First-principles data

Nb3HfO8 (space group Immm); r²SCAN; DOS near E_F (about ±0.4 eV): 0.282 states/eV per atom; E − E(Cmmm ordering): -41.12 meV atom⁻¹
Cd3Se2Te (space group P63mc); PBEsol (remark: doubtful: the gap is so narrow that the bands may be crossed or inverted); theoretical energy gap: 0.10 eV
orthorhombic SnGeSi₂Se₈ (space group Pmmm); MACE-MPA-0 (machine-learned potential) (remark: without LO-TO splitting); top zone-centre optical mode: 262 1/cm
wurtzite GaN (space group P63mc), +1.5% biaxial strain in the (0001) plane; PBEsol (remark: doubtful); mean biaxial stress (tension positive): 5.761 GPa
KNa5S6 (space group Amm2); AM05; mean atomic volume: 24.4 A^3/atom
monoclinic Fe₃CoP₄O₁₆ (space group Pm); r²SCAN; net spin moment: 0.04 μB/atom
WZr3SeTe7 (space group Pm); PET-MAD-S 1.6 (machine-learned potential) (remark: doubtful: it includes the strain energy of another functional's geometry); formation energy from the elements: -0.79 eV per atom
AlGaN2 (space group P3m1); PBE; c33: 368.5 GPa; c44: 96.91 GPa; VRH Poisson's ratio: 0.246; estimated Vickers hardness (empirical correlation): 16.93 GPa; speed of sound (longitudinal, polycrystalline): 8.485 km s⁻¹; v_t (polycrystal): 4.924 km s⁻¹
orthorhombic PbZnSeTe (space group Fmmm), at p = 4 GPa; LDA; DOS near E_F (about ±0.2 eV): 0.440 states/eV per atom
WSSe, 2D slab; HSE06 (remark: doubtful); conduction band minimum below the vacuum level: 3.80 eV
orthorhombic tungsten titanium silicide WTiSi₄ (space group Cmme); PBE; formation energy from the elements: -0.39 eV per atom
cubic Laves phase HfCr₂; PET-MAD-S 1.6 (machine-learned potential); wavenumber of the lowest-lying optical phonon at the Brillouin zone centre (negative if imaginary): 140.3 1/cm
monoclinic Mg₃Hg₃S₄Se₂ (space group Cm); SevenNet-l3i5 (machine-learned potential); wavenumber of the lowest-lying optical phonon at the Brillouin zone centre (negative if imaginary): 23.05 1/cm
Cu2GaAlO4 (space group P-3m1), +1% biaxial strain in the (0001) plane; PBE; energy difference ΔE with respect to the unstrained lattice: 1.941 meV atom⁻¹; mean biaxial stress (tension positive): 2.799 GPa
TiO2(B) (space group C2/m), +1% uniaxial strain along [010]; GFN1-xTB (tight binding); energy difference ΔE with respect to the unstrained lattice: 0.546 meV atom⁻¹; uniaxial normal stress (compression negative): 1.640 GPa
ZrVC2 (space group C2/m), +0.8% uniaxial strain along [100]; PET-OMat-S (machine-learned potential); mean atomic volume: 11.0 A^3/atom